r²SCAN gives a (101)-oriented surface of Ag1 In8 (space group I4/mmm) (8.2 Å slab) a calculated energy gap of 0.0 eV.
HSE06 predicts that the (001) surface of TiTa2Nb6 (space group C2/m) (15.1 Å film) has a calculated energy gap of 0.0 eV.
HSE06+D3 predicts that an ultrathin sheet of Ca1 O3 Sn2 (space group Pnma) (2-layer) has a calculated energy gap of 2.5 eV.
LDA gives Ba2 La1 O6 Ta1 (space group C2/m) a calculated energy gap of 3.5 eV.
r2SCAN+D3(BJ) predicts that an ultrathin sheet of In1 Si1 Te3 (space group C2/m) (2-layer) has a calculated energy gap of 1.0 eV.
HSE06 gives Ag6 La7 Nd1 Rh2 (space group Fmm2) a calculated energy gap of 0.0 eV.
HSE12s gives an ultrathin sheet of F2 Mn1 S6 (space group C2/m) (2-layer) (remark: not the ground state) a calculated energy gap of 2.7 eV.
HSE06 predicts that a (001)-oriented surface of Cu1 Hf6 Zn5 (space group Immm) (6.9 Å slab) has a calculated energy gap of 0.0 eV.
HISS gives a (110)-oriented surface of Cu4 Pt5 W1 (space group P4/mmm) (3.9 Å slab) a calculated energy gap of 0.0 eV.
HSE06 gives Br1 C2 K1 N2 (space group C2/m) a calculated energy gap of 6.7 eV.
LDA gives a (100)-oriented surface of Ag1 O2 Rb1 (space group Cmcm) (11.6 Å slab) a calculated energy gap of 0.5 eV.
r2SCAN+rVV10 predicts that Co1 Pt2 (space group I41/amd) has a calculated energy gap of 0.0 eV.